{"compound": "HfTiFe2Ir2Ga2", "space_group": "P-4m2", "method": "r²SCAN", "atomic volume [Å³/atom]": 13.9}
{"compound": "InGa3Sb4", "space_group": "R3m", "system": "neutral Sb vacancy (site 1 of 8), 48-atom cell", "method": "GGA-PBEsol", "average outward displacement of the defect's nearest neighbors [Å]": -0.651, "greatest distance moved by any host atom [Å]": 1.308}
{"compound": "tantalum aluminum nitride (TaAlN2)", "space_group": "P3m1", "method": "PET-OMat-S (machine-learned potential)", "lowest zone-center optical phonon frequency (negative if imaginary) [cm-1]": 163.3}
{"compound": "Hf2CN4", "space_group": "P-3m1", "system": "(11-20) surface, 5.3 Å film", "method": "GGA-PBEsol", "ionization potential (IP) [eV]": 4.85}